We ran r2SCAN on Cs2Sn2Cl5I (Amm2, #38) (under biaxial strain of +1% in the (001) plane) and found that its energy relative to the unstrained cell is 1.146 meV/atom and its mean in-plane stress, positive in tension is 0.475 GPa.